DFT results

At the transition-state theory on r2SCAN+rVV10 (no better than guessing on published processes) level, the initial uptake of RuO4 after the inhibitor bis(dimethylamino)dimethylsilane (100 Pa; a layer with a one-molecule gap in each cell wherever it stays) on pristine TiN(100) compared to amorphous Si₃N₄ bearing NH₂ (4.3 nm⁻²) and NH (4.3 nm⁻²) (gas-phase precursor at a pressure of 10 Pa) (remark: this method missed its lab check on sticking probabilities; first steps on ideal surfaces, not a film's selectivity; one patch of a glass that a learned potential made; the limits are for a further step that takes 1 s or no time; the slab has a lower form; this approach missed its lab check on selectivity; uptake on TiN(100) is rough) shows a lower limit of log10 of the uptake rate on TiN(100) over that on Si₃N₄ at 150 °C of 7.5, a lower limit of log10 of the uptake rate on TiN(100) over that on Si₃N₄ at 250 °C of 6.9, a lower limit of log10 of the uptake rate on TiN(100) over that on Si₃N₄ at 350 °C of 6.4, an upper limit of the common logarithm of the ratio of the uptake rate on the (100) surface of TiN to that on Si₃N₄ at 150 °C of 10.4, an upper limit of the common logarithm of the ratio of the uptake rate on the (100) surface of TiN to that on Si₃N₄ at 250 °C of 9.2 and an upper limit of the common logarithm of the ratio of the uptake rate on the (100) surface of TiN to that on Si₃N₄ at 350 °C of 8.4.